- GaAlO<sub>3</sub> [Cm, No. 8], N<sub>O</sub> (next to 3 Ga), dopant: N, 16.7%: PBE total spin moment m<sub>s</sub> of the cell 1 μ_B, maximum atom-resolved spin moment 0.291 μ_B
- Si3C5 [P-43m], N substituting for Si, 1 in 12: PBEsol (remark: doubtful) total spin moment m<sub>s</sub> of the cell 0.184 μ_B, maximum atom-resolved spin moment 0.012 μ_B
- Cd<sub>2</sub>SSe [P3m1, No. 156], Ga<sub>Cd</sub> (site 3 of 6), substitution level 1/18: PBEsol (remark: doubtful: the moment doesn't fit the electron count, so bands are partly filled on this k-mesh) total spin moment m<sub>s</sub> of the cell 0.553 μ_B, maximum atom-resolved spin moment 0.067 μ_B
- 2H-SiC [P63mc], neutral C vacancy, under -0.75% of biaxial strain in the (0001) plane, 48-atom cell: LDA total spin moment m<sub>s</sub> of the cell 0.051 μ_B, maximum atom-resolved spin moment 0.012 μ_B
- SbI3Cl8 [P-1], Se substituting for Cl (site 2 of 4), 1 in 24: r2SCAN+D3(BJ) total spin moment m<sub>s</sub> of the cell 1 μ_B, maximum atom-resolved spin moment 0.417 μ_B
- wurtzite ZnSe, Cu<sub>Zn</sub>, biaxial ε<sub>∥</sub> = +2% on (0001), 5.56% Cu: PBEsol (remark: doubtful) total spin moment m<sub>s</sub> of the cell 0.246 μ_B, maximum atom-resolved spin moment 0.073 μ_B
- CdMg3F8 [C2/m], O substituting for F (site 3 of 3), 6.25% O: RPBE+D3 total spin moment m<sub>s</sub> of the cell 1 μ_B, maximum atom-resolved spin moment 0.519 μ_B
- In<sub>2</sub>Ga<sub>9</sub>GeAs<sub>12</sub> [P3m1, No. 156], middle one of the dopant pairs: revPBE+D3(BJ) (remark: doubtful) total spin moment m<sub>s</sub> of the cell 0.089 μ_B
- KO<sub>3</sub>Cl phase II [R3m, No. 160], neutral V<sub>Cl</sub>, 45-site supercell: r2SCAN total spin moment m<sub>s</sub> of the cell 1 μ_B, maximum atom-resolved spin moment 0.299 μ_B
- HfSnGe<sub>2</sub>Si<sub>2</sub>N<sub>8</sub> [P1, No. 1], neutral V<sub>Si</sub> (site 2 of 2), 28-site supercell: PBEsol total spin moment m<sub>s</sub> of the cell 4.002 μ_B, maximum atom-resolved spin moment 0.497 μ_B
- MgZn<sub>3</sub>O<sub>4</sub> [R-3m, No. 166], N<sub>O</sub> (next to 6 Zn), substitution level 1/16: PBE (remark: doubtful) total spin moment m<sub>s</sub> of the cell 0.406 μ_B, maximum atom-resolved spin moment 0.162 μ_B
- Al<sub>6</sub>PAs<sub>3</sub>Sb<sub>2</sub> [Cm, No. 8], neutral V<sub>As</sub> (site 3 of 3), 36-site supercell: HSE03 (remark: doubtful) total spin moment m<sub>s</sub> of the cell 0.000 μ_B, maximum atom-resolved spin moment 0.000 μ_B
- GaTe, neutral Ga<sub>Te</sub> in a sheet, 36-site supercell: PBEsol (remark: doubtful) total spin moment m<sub>s</sub> of the cell 1 μ_B
- Mg2C2O3S3 [C2], N substituting for O (3-fold site), 1 in 9: PBEsol total spin moment m<sub>s</sub> of the cell 0.999 μ_B, maximum atom-resolved spin moment 0.351 μ_B
- 2H-WSe2 [P63/mmc], neutral W vacancy, 24-atom cell: LDA (remark: doubtful: the moment doesn't fit the electron count, so bands are partly filled on this k-mesh) total spin moment m<sub>s</sub> of the cell 0.569 μ_B, maximum atom-resolved spin moment 0.048 μ_B
- ZnZrF<sub>6</sub> [Fm-3m, No. 225], neutral V<sub>Zr</sub>, 32-site supercell: r2SCAN total spin moment m<sub>s</sub> of the cell 4 μ_B, maximum atom-resolved spin moment 0.412 μ_B